{"formula": "amorphous Al2O3 surface with OH at an areal density of 7.2 nm⁻²", "case": "intact adsorbed (benzene)(1,3-cyclohexadiene)ruthenium, 0.90 nm⁻² coverage", "xc": "r²SCAN on r²SCAN+rVV10 geometries", "remark": "one small patch, and a learned potential made the glass; the surface is metastable, as it has a lower form", "shift of the vacuum level by the adsorbate (relative to the adsorbate-free surface) [eV]": -0.20}